According to optB88-vdW, Cr23C6 (Fm-3m) has an electronic density of states near the Fermi level (within about 0.4 eV) of 0.871 states/eV per atom.
According to HISS, the neutral point defect v_Sb (site 3 of 3) in Ba2Rh3PdSb4 (P-4m2) (calculated in a cell of 30 atoms) has an electronic density of states near the Fermi level (within about 0.4 eV) of 0.372 states/eV per atom.
According to GGA-PBEsol, the point defect C_B in AlB2-type ScB2 (on 1 of 16 sublattice sites) has an electronic density of states near the Fermi level (within about 0.4 eV) of 0.292 states/eV per atom.
At the GGA-PBEsol level, the neutral point defect Va_Ti (site 3 of 4) in Ti9VSi6 (P312) (calculated in a cell of 32 atoms) shows an electronic density of states near the Fermi level (within about 0.4 eV) of 0.727 states/eV per atom.
According to r²SCAN, the point defect P_Se (next to 1 Bi and 3 In) in In2BiSe4 (Imma) (on 1 of 16 sublattice sites) has an electronic density of states near the Fermi level (within about 0.4 eV) of 0.210 states/eV per atom.
At the r2SCAN+SOC level, the point defect Cd_W in WC-type WN (on 1 of 18 sublattice sites) shows an electronic density of states near the Fermi level (within about 0.4 eV) of 0.382 states/eV per atom.
According to HSE, the neutral point defect v_Se (3-fold site) in Ti4MnSe8 (I-4m2) (calculated in a cell of 26 atoms) has an electronic density of states near the Fermi level (within about 0.4 eV) of 0.047 states/eV per atom, a spin polarisation in the vicinity of the Fermi level of 72.13 %, a total spin moment ms of the cell of 16 Bohr magnetons and a largest atomic spin magnetic moment of 4.364 Bohr magnetons.
According to optB88-vdW, Zr6RhAl2 (P-62m) has an electronic density of states near the Fermi level (within about 0.4 eV) of 1.042 states/eV per atom.
According to r2SCAN+SOC, Pb substituting for Si in Mn5Si3-type Zr5Si3 (P63/mcm) (8.33% Pb) has an electronic density of states near the Fermi level (within about 0.4 eV) of 0.502 states/eV per atom.
According to TASK, VCr4Ir5 (P4/mmm) has an electronic density of states near the Fermi level (within about 0.4 eV) of 0.906 states/eV per atom.
According to SOGGA, ScZn4Ga2 (P2/m) has an electronic density of states near the Fermi level (within about 0.4 eV) of 0.312 states/eV per atom.
According to r²SCAN, the neutral point defect v_Ag (site 2 of 4) in Ag9Al2Sn (P4/mmm) (calculated in a cell of 24 atoms) has an electronic density of states near the Fermi level (within about 0.4 eV) of 0.307 states/eV per atom.
According to r2SCAN+rVV10, Nb2Ru2Au (P4/mbm) has an electronic density of states near the Fermi level (within about 0.4 eV) of 0.603 states/eV per atom.
According to PBEsol+SOC, Rh3Cu3S8 (R-3m) has an electronic density of states near the Fermi level (within about 0.4 eV) of 0.650 states/eV per atom.
At the SOGGA11 level, CaLaSe2 (P4/mmm) shows an electronic density of states near the Fermi level (within about 0.4 eV) of 0.340 states/eV per atom.
According to DFT-LDA, the point defect Ge_Al (site 3 of 3) in CuAl5 (P-3m1) (on 1 of 20 sublattice sites) has an electronic density of states near the Fermi level (within about 0.4 eV) of 0.388 states/eV per atom.
At the HSE level, Sr2Pd4InAs3 (C222) shows an electronic density of states near the Fermi level (within about 0.4 eV) of 0.432 states/eV per atom.
At the HSE level, the point defect Ag_Zn in TiNbZn4 (F-43m) (on 1 of 16 sublattice sites) shows an electronic density of states near the Fermi level (within about 0.4 eV) of 0.799 states/eV per atom.
According to GGA-PBEsol, Ti6HfCN6 (R3m) has an electronic density of states near the Fermi level (within about 0.4 eV) of 0.376 states/eV per atom, a G_VRH of 198.4 GPa, a Hill Young's modulus EH of 484.3 GPa, a C11 of 543.0 GPa, a C12 of 147.1 GPa and a C13 of 176.2 GPa.
According to vdW-DF, Sc5Co2Ag (Fmmm) has an electronic density of states near the Fermi level (within about 0.4 eV) of 1.048 states/eV per atom.
At the r2SCAN+SOC level, the point defect Au_Zn in Ba2ZnAl2 (C2/m) (on 1 of 7 sublattice sites) shows an electronic density of states near the Fermi level (within about 0.4 eV) of 0.721 states/eV per atom.
According to HSE03, Ni5In3 (Cmmm) (remark: doubtful: the average over energy may be far from the value at the Fermi level itself, and can even change the other way) has an electronic density of states near the Fermi level (within about 0.4 eV) of 0.412 states/eV per atom.
At the SCAN+rVV10 level, Ba2TiRuO6 (I4/mmm) shows an electronic density of states near the Fermi level (within about 0.4 eV) of 0.225 states/eV per atom, a spin polarisation in the vicinity of the Fermi level of -98.54 % and a largest atomic spin magnetic moment of 1.384 Bohr magnetons.
According to HSE, a neutral Au vacancy in Zr2AuC (P21/m) (32-atom cell) has an electronic density of states near the Fermi level (within about 0.4 eV) of 0.428 states/eV per atom.